Simulation summary

tetragonal Sr$_{2}$Pt$_{3}$AuSi$_{4}$ (P-4m2) by r²SCAN -> reflectivity for light of wavelength 450 nm 49 %, reflectivity for light of wavelength 550 nm 59 %, reflectivity for light of wavelength 633 nm 63 %, reflectivity for light of wavelength 650 nm 64 %
Cs3BAs2 (C2/c) by r2SCAN+SOC -> r2SCAN gap with SOC 1.96 eV; vs measured: Cs3BAs2 (monoclinic): band gap = 1.8 eV (single crystal)